Calculated properties

formula & system & method & remark & result \\
\hline
O-site N with added H close to the a-SiO2/a-InGaZnO4 interface & 1.1 Å from interface 2 on the amorphous InGaZnO4 side & HISS & one site in one model; a metastable level in HSE06; the glass itself may hold the carrier; the passivant doesn't stay bonded at the defect; the defect moves or rebonds away from this site; includes a wider rearrangement of the stack; an unsure charge correction; its depth differs with its charge; the same calculation in HSE06 missed its lab check & +5/+4 CTL referenced to the VBM of amorphous InGaZnO4 2.96 eV \\
V_Ga decorated with H near the a-HfO2/a-InGaZnO4 interface & 1.0 Å from interface 1 on the amorphous InGaZnO4 side & HSE06 hybrid DFT & one site in one model; the glass itself may hold the carrier; includes a wider rearrangement of the stack; an unsure charge correction; its depth differs with its charge; this method missed its lab check & +1/0 CTL referenced to the VBM of amorphous InGaZnO4 1.90 eV \\
O-site C with added H close to the a-Al2O3/a-InGaZnO4 interface & 6.3 Å from interface 2 on the amorphous InGaZnO4 side & HISS & one site in one model; a metastable level in HSE06; the passivant doesn't stay bonded at the defect; includes a wider rearrangement of the stack; the same calculation in HSE06 missed its lab check & +4/+3 CTL referenced to the VBM of amorphous InGaZnO4 2.24 eV \\